formula & symmetry & method & atomic volume [A^3/atom] \\
\hline
SiAsH & P3m1 & r²SCAN+rVV10 & 19.3 \\